Simulation summary

r2SCAN run on orthorhombic K₂EuF₆ [Immm], at 300 K finished: lattice thermal conductivity (a) = 3.1 W/(m K), lattice thermal conductivity (b) = 1.8 W/(m K), lattice thermal conductivity (c) = 1.5 W/(m K)
r2SCAN + SOC run on monoclinic Ag₂PbO₂ [C2/c], electron carriers finished: highest power factor over relaxation time (300 K) = 3.1 ×10¹⁰ W/(m K² s), highest power factor over relaxation time (600 K) = 11 ×10¹⁰ W/(m K² s), highest power factor over relaxation time (900 K) = 23 ×10¹⁰ W/(m K² s)
r2SCAN+rVV10 run on orthorhombic CH₄N₃Rb [Pnma] finished: rms displacement at 298 K (N, a) = 0.165 Å, rms displacement at 298 K (N, b) = 0.128 Å, rms displacement at 298 K (N, c) = 0.157 Å, rms displacement at 298 K (H, a) = 0.193 Å, rms displacement at 298 K (H, b) = 0.170 Å, rms displacement at 298 K (H, c) = 0.191 Å
r2SCAN run on tetragonal ordered Sr₀.₅Ca₀.₅TiN₂ [P4mm] finished: static dielectric constant = 29.2
r2SCAN run on orthorhombic BaSbF₅ [Pbcm] finished: rms displacement at 298 K (F, a) = 0.159 Å, rms displacement at 298 K (F, b) = 0.163 Å, rms displacement at 298 K (F, c) = 0.145 Å
r2SCAN run on Ba(AsF6)F [P-1] finished: mean on site force constant (Ba) = 93 N/m, mean on site force constant (As) = 837 N/m, mean on site force constant (F) = 170 N/m
r2SCAN run on bixbyite-type Tb₂O₃ finished: static dielectric constant = 13.1 [measured: static permittivity = 13.3 (polycrystal, 298 K)]
r2SCAN run on orthorhombic MgScInS₄ [Imma], at 600 K finished: lattice thermal conductivity (a) = 4.2 W/(m K), lattice thermal conductivity (b) = 4.2 W/(m K), lattice thermal conductivity (c) = 4.0 W/(m K)
r2SCAN run on trigonal BaTa₂O₆ [P-31m], at 600 K finished: median free path (heat carriers) = 4.8 nm, median speed (heat carriers) = 2.2 km/s, median lifetime (heat carriers) = 2.5 ps
r2SCAN+rVV10 run on Cu2HgSnTe2Se2 [C2] finished: mean on site force constant (Cu) = 64 N/m, mean on site force constant (Hg) = 64 N/m, mean on site force constant (Sn) = 153 N/m, mean on site force constant (Te) = 120 N/m, mean on site force constant (Se) = 119 N/m
r2SCAN run on hexagonal ordered W₀.₇₅Mo₀.₂₅S₂ [P-6m2] finished: Frohlich binding (hole) = 0.2 meV, Frohlich binding (electron) = 0.3 meV
r2SCAN run on LaNi4B [P6/mmm] (remark: without LO-TO splitting) finished: highest zone-center phonon frequency = 579 cm⁻¹
r2SCAN+rVV10 run on BaSnS3 [Pnma], at 300 K finished: frequency below which heat is carried in 100 nm grains (50%) = 53 cm-1, frequency below which heat is carried in 100 nm grains (90%) = 120 cm-1
r2SCAN run on CaB₂O₄-I finished: rms displacement along one axis at 298 K (Ca) = 0.088 Å, rms displacement along one axis at 298 K (B) = 0.086 Å, rms displacement along one axis at 298 K (O) = 0.103 Å
HSE06 + SOC run on tetragonal ordered GaSb₀.₇₅As₀.₂₅ [I-42m], electron carriers finished: Seebeck coefficient at 300 K (doping 1e+18 per cm³) = -291 μV/K, Seebeck coefficient at 300 K (doping 1e+19 per cm³) = -139 μV/K, Seebeck coefficient at 300 K (doping 1e+20 per cm³) = -53 μV/K
r2SCAN run on tetragonal BiCuOTe [P4/nmm] finished: vibrational free energy (50 K) = 26 meV/atom, vibrational free energy (100 K) = 19 meV/atom, vibrational free energy (200 K) = -7 meV/atom, vibrational free energy (298 K) = -44 meV/atom, vibrational free energy (600 K) = -201 meV/atom, vibrational free energy (1000 K) = -469 meV/atom